Within DFT-r2SCAN, monoclinic Ag2GeO2F2 (C2/m) is found to have a first-neighbor distance r(Ge–F) of 1.88 Å, a first-neighbor distance r(Ge–O) of 1.88 Å and a first-neighbor distance r(Ag–F) of 2.29 Å.
Within DFT-r2SCAN, tetragonal La2Pt6GaB (I4mm) is found to have a first-neighbor distance r(Pt–B) of 2.14 Å, a first-neighbor distance r(Pt–Ga) of 2.35 Å and a first-neighbor distance r(La–Pt) of 2.99 Å.
Within DFT-r2SCAN, tetragonal AuGeP2 (I-42d) is found to have a first-neighbor distance r(Ge–P) of 2.36 Å and a first-neighbor distance r(Au–P) of 2.41 Å.
Within DFT-r2SCAN, orthorhombic Y6RuZn5 (Cmmm) is found to have a first-neighbor distance r(Y–Ru) of 2.97 Å and a first-neighbor distance r(Y–Zn) of 3.02 Å.
monoclinic Cu2NiF9 (C2) was studied in r2SCAN+U, where its first-neighbor distance r(Cu–F) equals 1.86 Å and its first-neighbor distance r(Ni–F) equals 1.86 Å.
cubic Sr2MnCrO6 (Fm-3m) was studied in r2SCAN+U, where its first-neighbor distance r(Mn–O) equals 1.89 Å, its first-neighbor distance r(Cr–O) equals 1.91 Å and its first-neighbor distance r(Sr–O) equals 2.69 Å.
orthorhombic SrCu5Ge2 (Immm) was studied in DFT-r2SCAN, where its first-neighbor distance r(Cu–Ge) equals 2.34 Å, its distance between nearest copper atoms equals 2.39 Å and its first-neighbor distance r(Sr–Ge) equals 3.12 Å.
tetragonal ScTiCr4 (I-4m2) was studied in DFT-r2SCAN, where its distance between nearest chromium atoms equals 2.47 Å, its first-neighbor distance r(Ti–Cr) equals 2.77 Å and its first-neighbor distance r(Sc–Cr) equals 2.89 Å.
Within DFT-r2SCAN, monoclinic rubidium indium diphosphate (RbInP2O7) (P21/c) is found to have a first-neighbor distance r(P–O) of 1.50 Å, a first-neighbor distance r(In–O) of 2.11 Å and a first-neighbor distance r(Rb–O) of 2.87 Å.
Mg3In2I8 (C2/m) was studied in r2SCAN+rVV10, where its first-neighbor distance r(Mg–I) equals 2.87 Å and its first-neighbor distance r(In–I) equals 3.42 Å.
orthorhombic TiCuZnIn (Pmmm) was studied in DFT-r2SCAN, where its first-neighbor distance r(Cu–In) equals 2.79 Å and its first-neighbor distance r(Ti–Zn) equals 2.79 Å.
Within DFT-r2SCAN, tetragonal Ba2AlO3F (P4/nmm) is found to have a first-neighbor distance r(Al–O) of 1.81 Å, a first-neighbor distance r(Ba–O) of 2.66 Å and a first-neighbor distance r(Ba–F) of 2.81 Å.